DFT (r2SCAN) predicts that the Rh-Cu-V compound Rh2CuV (Fm-3m) has a lowest zone-center optical phonon frequency (negative if imaginary) of 182.3 cm⁻¹.